Simulation summary

Formula	Symmetry	Theory	Reciprocal of the direction-averaged inverse hole effective mass [m_e]
monoclinic mercury gallium selenide	No. 5	PBE	0.273